DFT results

Calculations on FeCo3 in I4/mmm with r2SCAN (remark: metallic, and in good metals electrons carry most of the heat) yield a bulk over shear modulus of 3.17, a longitudinal sound speed of 5.74 km/s, a transverse sound speed of 2.71 km/s, a mean sound speed of 3.05 km/s, a Debye temperature of 407 K and a minimum lattice thermal conductivity of 1.3 W/(m K).